{"formula": "rhombohedral BiBeO3", "sg": "R3, #146", "xc": "MS0", "CBM effective mass [m_e]": 1.75}
{"formula": "rhombohedral Ca4N2HCl", "sg": "R-3m, #166", "xc": "r²SCAN", "CBM effective mass [m_e]": 0.81}
{"formula": "rhombohedral GaYO3", "sg": "R32, #155", "xc": "TASK", "CBM effective mass [m_e]": 0.45}
{"formula": "monoclinic AlLiS2O8", "sg": "C2/m, #12", "xc": "r²SCAN", "CBM effective mass [m_e]": 0.57}
{"formula": "monoclinic LaAcRb2Se4", "sg": "P2/m, #10", "xc": "HSE", "remark": "doubtful", "CBM effective mass [m_e]": 0.56}
{"formula": "rhombohedral HgMg4STe4", "sg": "R3m, #160", "xc": "LDA", "CBM effective mass [m_e]": 0.10}
{"formula": "KCP", "sg": "Cc", "xc": "r²SCAN", "CBM effective mass [m_e]": 1.08}
{"formula": "triclinic GaInZnSeS2Te", "sg": "P1, #1", "xc": "GGA-PBEsol", "CBM effective mass [m_e]": 0.16}
{"formula": "orthorhombic Mg2CaSeS2", "sg": "Immm, #71", "xc": "LDA", "remark": "doubtful", "CBM effective mass [m_e]": 0.20}
{"formula": "tetragonal Ca4AsBiO", "sg": "I4mm, #107", "xc": "vdW-DF", "CBM effective mass [m_e]": 0.26}
{"formula": "orthorhombic LuLa3Se4F4", "sg": "Imm2, #44", "xc": "GGA-PBEsol", "CBM effective mass [m_e]": 3.80}
{"formula": "trigonal AlLiCs2H6", "sg": "P-3m1, #164", "xc": "TASK", "CBM effective mass [m_e]": 0.48}
{"formula": "tetragonal ZnMgSi2P4", "sg": "I-4, #82", "xc": "r2SCAN+D3(BJ)", "CBM effective mass [m_e]": 0.33}
{"formula": "orthorhombic Mg2Cd2STe3", "sg": "Amm2, #38", "xc": "GLLB-SC", "CBM effective mass [m_e]": 0.19}
{"formula": "Rb2Ag2TiSe4", "sg": "C222", "xc": "GGA-PBEsol", "CBM effective mass [m_e]": 0.79}
{"formula": "CsHSe", "sg": "Ama2", "xc": "LDA", "CBM effective mass [m_e]": 0.30}
{"formula": "orthorhombic BaTeI", "sg": "Immm, #71", "xc": "GLLB-SC", "CBM effective mass [m_e]": 0.42}
{"formula": "SrCu2Se2", "sg": "P-3m1", "xc": "r²SCAN", "CBM effective mass [m_e]": 0.13}
{"formula": "ZrTeS4", "sg": "P2/m", "xc": "r2SCAN+D3(BJ)", "remark": "doubtful", "CBM effective mass [m_e]": 0.29}
{"formula": "monoclinic ZnHgCd2TeSe2S", "sg": "Pm, #6", "xc": "r2SCAN+D3(BJ)+SOC", "CBM effective mass [m_e]": 0.07}
{"formula": "CaZrCl6", "sg": "Fm-3m", "xc": "GGA-PBEsol", "remark": "doubtful", "CBM effective mass [m_e]": 1.07}
{"formula": "tetragonal Y3CuN2S2", "sg": "P-4m2, #115", "xc": "r²SCAN", "CBM effective mass [m_e]": 1.86}
{"formula": "rhombohedral LaHCl2", "sg": "R3m, #160", "xc": "LDA", "CBM effective mass [m_e]": 3.20}
{"formula": "AuRhS2", "sg": "R-3m", "xc": "r²SCAN", "CBM effective mass [m_e]": 0.35}